DFT results

MnCr3Ga2 in Amm2, No. 38 by r²SCAN => average distance d_avg from Cr to the 8 nearest atoms 2.467 Å